When a shorted capacitor of wurtzite ZnO (0001) between V-ended VN(111) electrodes (8 cation planes thick, rock-salt VN strained to fit the film, single domain) is calculated with r2SCAN+rVV10 (remark: not checked against measurements), the average out-of-plane polar off-centering of cations relative to anions in the bulk is 0.63 Å.

When the short-circuited VN(111)/wz-Ga0.67Sc0.33N(0001)/VN(111) heterostructure with each electrode terminated by its V plane (monodomain film with 8 cation planes, chemically ordered with the minority cation in zigzag chains, lattice mismatch taken up by straining the rocksalt VN) is calculated with r2SCAN+rVV10 (remark: not checked against measurements), the average out-of-plane polar off-centering of cations relative to anions in the bulk is 0.58 Å.